{"formula": "layer of atomic H on the Ru/Si-terminated CsCl-type RuSi(110) surface", "case": "H areal density 9.6 atoms nm⁻²", "xc": "rev-vdW-DF2", "remark": "this method missed its lab check on pure metals", "mean adsorption energy per H atom (H taken from gaseous ½ H2, negative if exothermic) [eV]": -0.19}
{"formula": "layer of atomic H on the Rh(111) surface", "case": "H areal density 10.6 atoms nm⁻²", "xc": "RPBE on rescaled rev-vdW-DF2 geometries", "remark": "the same calculation in rev-vdW-DF2 missed its lab check on pure metals", "mean adsorption energy per H atom (H taken from gaseous ½ H2, negative if exothermic) [eV]": -0.36}